Crystal  System  Theory  Remark  Stable charge state at the VBM of GaN [e]  Thermodynamically stable charge state at EF = E_CBM in GaN [e]
dangling bond on a Si atom bonded to three N, with Br added, near the interface of Si3N4 on the polar orientations of GaN  interface 2, GaN (000-1) (N face)/amorphous Si3N4, d = 1.0 Å into the Si3N4  HISS  one site in one model; shallow levels aren't counted; a lower structure may be missing; the passivant doesn't stay bonded at the defect; the defect moves or rebonds away from this site; a nearby site is lower; a lower state of another sort isn't counted; its rebonding leaves an atom further out short of a bond  2  0.00